{"compound": "Zr3InN", "space_group": "#2", "method": "r2SCAN", "minimum Zr–N interatomic distance [Å]": 2.24, "minimum Zr–In interatomic distance [Å]": 2.92}